First-principles data

r²SCAN gives the (112̄0) surface plane of Sc₂GeTe in #194 (4.0 Å thick) a computed band gap of 0.54 eV.

vdW-DF-C09 predicts that a film, in (101̄0) orientation, of MgRh₂ (ca. 13 Å thick, outermost magnesium exchanged for aluminum) has a computed band gap of 0.00 eV.

HSE12s predicts that Bi₂InSbSTe₅ in #6 has a computed band gap of 0.56 eV.

HSE06 gives SrYAuSe3 in P21/m a computed band gap of 1.17 eV.

HSE06 predicts that Y2Co3Al in R-3m has a computed band gap of 0.00 eV.

GLLB-SC predicts that Mg₂CdHgTe₄ in #82 has a computed band gap of 2.19 eV.

r2SCAN+SOC gives the (101) surface plane of RuPt₅ in #123 (8.0 Å thick) a computed band gap of 0.00 eV.

r²SCAN predicts that Ba2Rh2Zn in R-3m has a computed band gap of 0.00 eV.